DFT results

At the PBEsol level, the (100) facet of LiNO2 [Imm2, No. 44] (9.9 Å thin film) shows a VBM depth below vacuum of 6.37 eV.
At the LDA level, a (0001) slab of Cu3AgO2 (thickness t ≈ 12 Å (ordered-cell indices), Se substitution at the outermost O sites) shows a VBM depth below vacuum of 5.26 eV.
At the HSE06@PBE level, the (010) surface of Ga3As2Sb [Imm2] (18.5 Å film) shows a VBM depth below vacuum of 4.83 eV.
According to PW91, the (110) facet of ordered Sn0.5Ge0.5 [F-43m, No. 216] (8.8 Å layer with hydrogen surface passivation) has a VBM depth below vacuum of 4.60 eV.
In the lab, CdSe (wurtzite, P63mc) shows an ionisation energy of 6.62 eV ((110) face, photothreshold). According to PBE, the (110) facet of sphalerite-type CdSe (11.0 Å thin film) has a VBM depth below vacuum of 5.69 eV.
According to HSE06, a Se substitutional on S in a sheet of SnS2 (1 out of 24) has a VBM depth below vacuum of 7.27 eV.
According to AM05, neutral Se on the S site in a sheet of ordered GaSe0.5S0.5 (cell size N_atoms = 48) has a VBM depth below vacuum of 5.36 eV.
At the PBEsol level, the (100) surface of CaSrO4 [I422] (9.7 Å film) shows a VBM depth below vacuum of 3.78 eV.
According to LDA, the (100) surface of Si2CGe [Pmn21] (8.4 Å film) has a VBM depth below vacuum of 5.00 eV.
According to revPBE+D3(BJ), a two-dimensional crystal of GaSe has a VBM depth below vacuum of 5.67 eV.
At the HSE06@PBE level, the (11-20) facet of Zn2MgO3 [P3m1, No. 156] (9.7 Å thin film) shows a VBM depth below vacuum of 7.15 eV.
According to r2SCAN, a (110) slab of Si2N2O (≈14-Å-thick layer) has a VBM depth below vacuum of 6.94 eV.